DFT results

Within RPBE, the Σ9(221)[1-10] STGB in CsCl-type NiAl with Ru substituted for Al (GB solute coverage = 1.35 atoms nm⁻²) (remark: not checked against measurements; a lower structure may exist) is found to have a segregation energy from the same sort of site in bulk NiAl (negative if bound) (most stable site) of -0.82 eV.